compound; space group; case; method; remark; result
reduced-density amorphous InGaZnO₄ (ρ = 5.53 g cm⁻³); -; "In atom (neighbours O at 2.10, 2.13, 2.13, 2.14 and 2.18 Å; nearest metal Zn at 2.96 Å; 5.89 Å from the defect) at an O vacancy holding one H (charge 0; as H on metal; the missing O was bonded to 2 In and 1 Ga; nearest metals Ga at 1.7 Å, In at 2.6 Å, Ga at 2.9 Å, Zn at 3.2 Å and Ga at 3.5 Å)"; HSE06 on r2SCAN geometries; "a learned potential made the glass; it may ionize in a larger cell; this form is never the stable one in HSE06"; "l = 0 component of the spin population in the atom's PAW augmentation sphere 0.008 electrons; on-site p spin magnetisation within the PAW radius 0.001 electrons; d contribution to the atomic spin moment inside the PAW sphere 0.000 electrons"
amorphous SiO2 with 4.1 OH per nm², carrying the product of O-H* + Mo(C6H6)2 → O-Mo(C6H6)(C6H6·H)*; -; H2 adsorbed, 1.45 nm² cell, gas at 10 Pa; transition-state theory on ωB97M-V//r2SCAN+rVV10; "not checked against measurements; one patch of a glass that a learned potential made; the precursor's own reaction is doubtful; the slab has a lower form"; common logarithm of the fraction of sites occupied by the intact molecule at equilibrium at 250 °C, disregarding reactions -7.9
antipolar orthorhombic (Pbca) HfO2 with Sr on 3.12% of the cation sites and compensating vacancies on 1.56% of the O sites; -; clamped to the polar phase's (001) plane at 0% biaxial strain, in its own lowest orientation, one quasi-random Hf31SrO63 cell; HSE06 on r2SCAN+rVV10 geometries; not checked against measurements; energy referenced to the polar Pca21 film -15.6 meV per formula unit
amorphous Al2O3 with 7.2 OH per nm²; -; reaction O-H* + APTES → O-Si(OEt)2(C3H8N)* + EtOH (APTES = (3-aminopropyl)triethoxysilane), 1.11 nm² cell; ωB97M-V//r2SCAN+rVV10; "r2SCAN+rVV10 missed its lab check on barriers; crowded by its periodic images; one patch of a glass that a learned potential made; the slab has a lower form"; "activation energy from the adsorbed state 1.40 eV; TS energy relative to separated reactants -1.00 eV"
alpha-ZrSi; -; r2SCAN structure, axes b < c < a; LAK; -; average Fermi velocity 5.30 ×10⁵ m/s
regular As-As bond with added F near the interface of Al2O3 on As-terminated In0.5Ga0.5As(001); -; 1.2 Å into the In0.5Ga0.5As from interface 1, the upper As-terminated (001) face of In0.5Ga0.5As against Al2O3; HISS; "one site in one model; the passivant doesn't stay bonded at the defect; includes a wider rearrangement of the stack; not checked against measurements"; "F binding energy at fixed charge state q = +1 (free-atom reference, positive = bound) 4.41 eV; F binding energy at fixed charge state q = 0 (free-atom reference, positive = bound) 4.95 eV; binding energy relative to an isolated F atom (positive if bound) with the Fermi level at the valence band maximum of In₀.₅Ga₀.₅As 4.88 eV; binding energy relative to an isolated F atom with the Fermi level at midgap of In₀.₅Ga₀.₅As (positive = bound) 5.26 eV; F removal energy referenced to the free atom at EF = Ev + Eg of In₀.₅Ga₀.₅As (positive if bound) 5.68 eV"
adsorbate-free Mo (110) facet; -; "surface Mo atom (bonded to 10 Mo, and to Cl of the adsorbate; level with the adsorbate-free surface's top heavy atom; one of 2 alike) beside reacted MoO2Cl2 (split into ClMo (on Mo), 2 × O (on Mo) and Cl (on Mo)), coverage 0.89 per nm²"; RPBE ΔSCF on r2SCAN+rVV10 geometries; "its lab check passed, but had no case like this; other products may be lower"; "Mo 3d5/2 core-electron binding energy (CEBE) from EF on a scale anchored to one measured line 227.64 eV; ΔBE(Mo 3d5/2) vs. the substrate peak -0.26 eV"
Al₃O₃N (amorphous); -; one He atom, at one cell's bottleneck, in a ring of 5 Al, 1 N and 4 O atoms, centred 1.67 Å from the nearest atom of the undisturbed glass, closest contact He to O 1.93 Å; r2SCAN on r2SCAN+rVV10 geometries; "not checked against measurements; a learned potential made the glass"; "overall permeation barrier along the optimal minimum-energy path (MEP) through the glass, referenced to the isolated gas species 1.98 eV; migration energy Em (deepest site to the peak of the lowest-barrier path across the glass) 1.58 eV"
baddeleyite-type HfO₂; -; In_Hf-V_O, charge 0, spin 1/2, on the O site with 3 Hf at a mean 2.08 Å, about C1 symmetry, nucleus: Hf with 6 O at 2.03 to 2.16 Å, 3.86 Å from the atom with the most spin; HSE; "this charge is never the stable one; the isotropic part lacks core polarization"; "¹⁷⁷Hf isotropic hyperfine parameter a_iso 59.4 MHz; ¹⁷⁷Hf dipolar HFC A_dip (A∥ = A_iso + 2A_dip) 5.99 MHz"
Al₃Os₂; I4/mmm, tetragonal; Alᵢ defect; RPBE + transition-state theory with r2SCAN vibrations; "the same calculation in r2SCAN missed its lab check on diffusion in compounds; the barrier is too low for transition-state theory; uses lower magnetic states in which it wasn't relaxed"; log₁₀(Dd / cm² s⁻¹) of the defect itself at 300 °C, perpendicular to the c axis -3.4
abstraction MoOCl₃(g) + SiH₃(g) → MoOCl₂(g) + SiH₃Cl(g); -; -; ωB97X-D3(BJ); -; "entropy of reaction at 298 K and 1 bar -4.3 J/(mol K); zero-point energy correction to the reaction enthalpy 9.1 kJ/mol"
adsorbate-free Cu (111) facet; -; C atom (bonded to 2 O and C) of intact adsorbed EtCOOH, coverage 1.14 per nm²; PBEsol ΔSCF on r2SCAN+rVV10 geometries; its lab check passed, but had no case like this; C 1s core-electron binding energy (CEBE) from EF on a scale anchored to one measured line 287.67 eV
gas-phase EI fragmentation SnCl₂(NH₂) + e⁻ → [SnCl(NH₂)]⁺ + Cl + 2e⁻; -; -; ωB97M-V//ωB97X-D3(BJ); not checked against measurements; thermochemical threshold at 0 K 10.96 eV
gas-phase dissociative ionization e⁻ + HfCp(NMe2)3 → HfCp(NMe2)2 + NMe2⁺ + 2 e⁻; -; -; r2SCAN-D4//ωB97X-D3(BJ); "not checked against measurements; a ground state's spin is unsure; the ion is taken intact, though it has a lower isomer"; thermochemical threshold at 0 K 12.26 eV
gas-phase dissociative ionization e⁻ + Re(O)Me → ReMe + O⁺ + 2 e⁻; -; -; PBE0-D3(BJ)//ωB97X-D3(BJ); "not checked against measurements; includes a large, rough spin-orbit shift"; thermochemical threshold at 0 K 20.25 eV
zinc-blende CdS; -; Mgᵢ defect; r²SCAN; -; nearest-neighbor Mg-S distance (charge state +2) 2.44 angstrom